{"formula": "beta-Ga2O3", "case": "In incorporated on the Ga sublattice neighboring Ca incorporated on the Ga sublattice, charge -1, on the Ga site with 6 O at 1.94 to 2.07 Å", "xc": "DFT-r2SCAN", "⟨q_Bader⟩ over 2 O atoms at 1.5 Å from the defect centre [e]": -1.33, "⟨q_Bader⟩ over 2 O atoms at 2.5 Å from the defect centre [e]": -1.31, "⟨q_Bader⟩ over 2 O atoms at 2.7 Å from the defect centre [e]": -1.31, "⟨q_Bader⟩ over 2 Ga atoms at 2.7 Å from the defect centre [e]": 2.00, "⟨q_Bader⟩ over 3 O atoms at 3.4 Å from the defect centre [e]": -1.31, "Bader atomic charge at a single O site (distance to defect centre: 3.5 Å) [e]": -1.32}
{"formula": "clean Cu2O(111) surface", "case": "O atom (bonded to C; one of 5 alike) of intact adsorbed Mo(CO)6, coverage 0.81 per nm²", "xc": "r2SCAN on r2SCAN+rVV10 geometries", "remark": "another termination may be more stable; the surface is metastable, as it has a lower form; partly dissociated, with a bond stretched by over 18%; includes a rearrangement of the slab; a bond of the surface opens; less sure, as electrons probably drifted into a level that the hole pulls down", "final-state partial charge on O from Bader analysis, including the charge of the core hole [e]": -0.70, "Bader electrons gained by the adsorbate upon core-hole creation (overestimates the charge transfer)": 0.35}
{"formula": "anatase TiO2(001) hydroxylated to 4.7 terminal OH groups/nm²", "case": "O atom (in CH3O3S; bonded to S, and to Ti of the surface; one of 2 alike) of the adsorbed product of the step OH* + MeSO3H → O3SMe* + H2O, coverage 0.78 per nm²", "xc": "r2SCAN on r2SCAN+rVV10 geometries", "remark": "the real surface's full reconstruction is left out; the product may have lower forms", "Bader charge on O in the ground state [e]": -1.33, "final-state partial charge on O from Bader analysis, including the charge of the core hole [e]": -0.77, "Bader electrons gained by the adsorbate upon core-hole creation (overestimates the charge transfer)": 0.22}
{"formula": "amorphous InGaZnO4 with 6.9 OH per nm²", "case": "O atom (in Cl2HHfO; bonded to H and Hf, and to Ga of the surface; donating an H bond to O) of the adsorbed product of the step O-HfCl3* + H2O → O-HfCl2(OH)* + HCl (earlier: HfCl4 binds at O-H and loses Cl as HCl), coverage 0.86 per nm²", "xc": "r2SCAN on r2SCAN+rVV10 geometries", "remark": "one small patch, and a learned potential made the glass; the surface is metastable, as it has a lower form; the product may have lower forms", "Bader charge on O in the ground state [e]": -1.33, "final-state partial charge on O from Bader analysis, including the charge of the core hole [e]": -1.00, "Bader electrons gained by the adsorbate upon core-hole creation (overestimates the charge transfer)": 0.29}
{"formula": "OH-terminated α-cristobalite SiO2(101) bearing 4.9 single Si–OH groups per square nanometer", "case": "O atom (in C8H24N4O3Ta; bonded to C, O and Ta) of the adsorbed product of the step O-Ta(NMe2)4* + O3 → O-Ta(NMe2)3(NMeCH2-OOOH)* (earlier: Ta(NMe2)5 binds at O-H and loses NMe2 as HNMe2), coverage 0.61 per nm²", "xc": "r2SCAN on r2SCAN+rVV10 geometries", "remark": "the product may have lower forms", "Bader charge on O in the ground state [e]": -0.62}
{"formula": "clean InP(110) surface", "case": "O atom (bonded to Ru, and to In of the surface; one of 2 alike) of intact adsorbed RuO4, coverage 0.68 per nm²", "xc": "r2SCAN on r2SCAN+rVV10 geometries", "remark": "partly dissociated, with a bond stretched by over 18%; at best metastable, as a reacted form is lower", "Bader charge on O in the ground state [e]": -0.82, "range of initial-state O 1s core-level shifts among like atoms (max − min) [eV]": 0.05}
{"formula": "vanadium carbide VC", "sg": "No. 225", "case": "O hopping between interstitial positions, at rest O takes a site of C and pushes that atom out, at the highest saddle for diffusion in three dimensions, O next to 4 C and 4 V", "xc": "DFT-r2SCAN", "remark": "run without spin, though r2SCAN would give the crystal moments", "Bader charge on O [e]": -1.01, "oxygen atomic volume V from Bader partitioning [Å³]": 6.8}
{"formula": "hydroxylated wz-ZnO(0001) (5.6 μ-OH nm⁻²)", "case": "surface O atom (bonded to H and Zn, and to Ga of the adsorbate; 0.5 Å above the adsorbate-free surface's top heavy atom) beside the adsorbed product of the step O-GaMe2* + H2O → O-GaMe(OH)* + CH4 (earlier: GaMe3 binds at O-H and loses Me as CH4), coverage 0.92 per nm²", "xc": "r2SCAN on r2SCAN+rVV10 geometries", "remark": "the slab has an unscreened polarization field; the product may have lower forms", "Bader charge on O in the ground state [e]": -1.30, "final-state partial charge on O from Bader analysis, including the charge of the core hole [e]": -0.81}